Simulation summary

Q: What does SevenNet-l3i5 (machine-learned potential) give for SnSiGe2 in #160?
A: The volume per atom is 25.3 Å³/atom.

Q: What does TASK give for Li2IBr in #122?
A: The mh* (harmonic average over directions) is 1.844 m₀.

Q: What does r2SCAN+rVV10 give for MgNi2Al in #123 (+0.75% uniaxial strain parallel to [110])?
A: The volume per atom is 12.7 Å³/atom.

Task: estimate the r²SCAN result for Lu2Sc2S4BrCl3 in #42 (remark: doubtful: it includes the strain energy of another functional's geometry).
Answer: mixing enthalpy with respect to Pmm2 LuScS2Br2 and Pmm2 LuScS2Cl2 2.701 meV atom⁻¹